Calculated properties

* Ba2LaFeO6 in Fm-3m: LAK (remark: not the ground state) formation energy from the elements -2.71 eV atom⁻¹
* Y2PtAl in Amm2: r2SCAN formation energy from the elements -0.91 eV atom⁻¹
* LiBaAs in P-6m2: PBEsol formation energy from the elements -0.97 eV atom⁻¹
* CsAlTe2 in C2: LDA (remark: doubtful: it includes the strain energy of another functional's geometry) formation energy from the elements -0.77 eV atom⁻¹
* ordered Mg0.5Cd0.5Be2Te3 in P3: optPBE-vdW formation energy from the elements -0.44 eV atom⁻¹
* Mn2FeCoAs8 in C2/m: PBEsol formation energy from the elements -0.31 eV atom⁻¹
* ZnSb2Te in R3m: r2SCAN+rVV10 (remark: doubtful: it includes the strain energy of another functional's geometry) formation energy from the elements -0.17 eV atom⁻¹
* Zn3SnS2Se2 in Cmmm: PET-MAD-S 1.6 (machine-learned potential) formation energy from the elements -0.51 eV atom⁻¹